DFT results

rVV10 run on C3H5P3O8 in Cmc21 (remark: without LO-TO splitting) finished: ω_max(Γ) = 3165 cm-1